DFT results

DFT (PBEsol) gives monoclinic La6NSe3S2 (C2/m) an atomic volume of 25 Å³ per atom.
MS0 gives barium on the cesium site (site 2 of 3) in tetragonal ordered Cs1.5K0.5S (P-4m2) (1 in 12) (remark: doubtful: it includes the strain energy of another functional's geometry) a ΔE_sub of 0.2 eV.